Within vdW-DF2, ethanol vapor adsorbed on unpassivated Ni(100) (undissociated, 1.04 molecules/nm²) is found to have a shortest O-Ni bond length between adsorbate and surface of 2.26 angstrom.
C on O's site next to C on O's site in HfZrO4 (Pc) (polar orthorhombic phase, Hf and Zr in alternate (001) planes, charge +1, spin 1/2, on the O site with 2 Hf and 2 Zr at a mean 2.19 Å and the O site with 2 Hf and 2 Zr at a mean 2.19 Å, about C1 symmetry, nucleus: Hf with 6 O at 2.03 to 2.26 Å and 1 C at 2.43 Å, 2.43 Å from the atom with the most spin) was studied in HSE06 (remark: hardly checked against measurements for such a metal; this charge is never the stable one; the isotropic part lacks core polarization), where its isotropic component of the ¹⁷⁷Hf hyperfine tensor equals -12.5 MHz and its dipolar ¹⁷⁷Hf hyperfine coupling constant T (A∥ = a_iso + 2T) equals -0.54 MHz.
Within PBEsol on HSE06 geometries, F on O's site next to a vacancy of Hf in HfSiO4 (I41/amd) (charge 0, spin 1/2, about C1 symmetry, nucleus: Hf with 8 O at 2.11 to 2.27 Å, 4.17 Å from the atom with the most spin) (remark: this charge is never the stable one) is found to have a N↑ − N↓ in the atom's Voronoi cell of 0.000 electrons.
Within PBEsol at r2SCAN's lattice, a S-on-As substitution paired with an As-on-Ga antisite (S_{As}–As_{Ga}) in zinc-blende GaAs (F-43m) (charge +1, C3v symmetry, local vibrational mode: the only one, 2-fold degenerate) is found to have a vibrational wavenumber in the harmonic approximation using a cell with 64 sites and a single k point of 301 cm^-1.
Within PBEsol on r2SCAN geometries, Ge in an interstitial position (Ge_{i}) in TiSi2 (Cmcm) (remark: not checked against measurements; it pushes an atom of Si off its site) is found to have a solution energy of Ge relative to bulk Ge of 4.65 eV.
A Tc-on-Si substitution (Tc_{Si}) in beta-Si3N4 (P6_3/m) (total spin moment of 1 μB in the 0 charge state and 0 μB in the -1 charge state) was studied in DD-r2SCAN (remark: such values missed their lab check), where its emission FWHM at 0 K for electron capture in charge state 0 equals 0.52 eV and its emission linewidth at 0 K for hole capture by the -1 charge state equals 0.52 eV.
Within HSE06 on r2SCAN geometries, an O atom (bonded to 2 In, 1 Ga and 1 Zn; 2.75 Å from the defect) at an O vacancy holding one H (charge -1; as H on metal; the missing O was bonded to 2 In, 1 Ga and 1 Zn; nearest metals Ga at 1.6 Å, In at 2.1 Å, In at 2.2 Å, Zn at 2.9 Å and Zn at 3.0 Å) in amorphous phase of In-Ga-Zn-O with 3:2:1 cation stoichiometry (remark: such values missed their lab check; a learned potential made the glass; it may ionize in a larger cell; metals trap two of the electrons, and in HSE06 such forms are almost never as stable as charge +1) is found to have a nuclear quadrupole coupling constant C_Q of ¹⁷O of -3.92 MHz.
Within a mean-field microkinetic model on r2SCAN+rVV10//rev-vdW-DF2 (worse than guessing on published processes), the thermal ALD cycle Ru(chd)(CO)3 / purge / O2 / purge for Ru on Ru(10-11) (doses: 10 Pa for 2 s then 100 Pa for 10 s, with 5 s purges, chd: 1,3-cyclohexadiene) (remark: this model missed its lab check; the precursor already loosens a ligand as it lands; the model has no sink for the precursor's carbon, so any that stays limits growth; saturation is unsure, as dense layers rebuild the surface; self-limited growth; not yet steady) is found to have a net per-cycle Ru growth at 100 °C of 5.1 atoms/nm².
The ligand transfer F* + AlCl(CH3)2 → CH3* + AlFCl(CH3), which hands CH3 to a top Zr atom (originally bonded to 6 F) on β-ZrF4(-111) slab (in-plane supercell area: 1.80 nm2) was studied in ωB97M-V//r2SCAN+rVV10 (remark: r2SCAN+rVV10 missed its lab check on barriers; a higher saddle may lie on the way; a lower path may exist; a more strongly bound state lies off this path; the barrier may be largely the molecule's release from another site), where its effective barrier including desorption, defined as the largest rise from any state to a later state equals 1.73 eV.
InSb (F-43m) with Bi on 6.25% of the Sb sites (9.0×10²⁰ cm⁻³) (periodic array of neutral dopants, at the undoped r2SCAN+rVV10 lattice, no spin-orbit coupling) was studied in HSE06 on r2SCAN geometries (remark: not checked against measurements), where its electron–dopant scattering potential (rms matrix element × cell volume) for states 0.96 Å⁻¹ apart and 0.72 eV from the band edge equals 29 eV Å³.
Within r2SCAN on r2SCAN+rVV10 geometries, one N2 molecule in glassy MgAl2O4 (remark: not checked against measurements; a learned potential made the glass; in some cells the gas is partly an ion, which semilocal DFT favours) is found to have a dissolution energy at the most favourable site (referenced to the free gas, negative for binding, 5-cell median) of 1.25 eV.
gaseous WC4F6O4 in the saturated vapor over solid W2(O2CCF3)4 (molecules joined by long bonds, space group P-1, 1 formula unit per primitive cell, hypothetical packing copied from the Mo analogue) was studied in r2SCAN+rVV10//rev-vdW-DF2 (remark: the same calculation in rev-vdW-DF2 missed its lab check on differences between like compounds; melting and decomposition are ignored; a very soft mode may overstate the entropy and pressure), where its mole fraction at the temperature giving a vapor pressure of 1 Torr equals 1.9e-27.